Calculated properties

Calculations on a 2D sheet of InSbSeTe2 (R-3m) (1L nanosheet) with HSE06+D3 yield a calculated minimum vertical band gap of 1.224 eV.
With HISS, we obtain for a (1 1 0) slab of calcium squarate (I4_1/amd) (7.3-Å-thick slab) a calculated minimum vertical band gap of 5.835 eV.
With DFT-HSE06, we obtain for celestine (SrSO4) (Pnma) a calculated minimum vertical band gap of 8.113 eV.
Calculations on BaCaP2Zn (Cmc2_1) with DFT-PBEsol yield a calculated minimum vertical band gap of 0.655 eV.